Simulation summary

Formula, Space group, Theory, InAl5Sb6–InAl5As6 mixing energy (Pm endmembers as reference) [meV/atom]
InAl5Sb2As4, Pm, DFT-r2SCAN, 39.61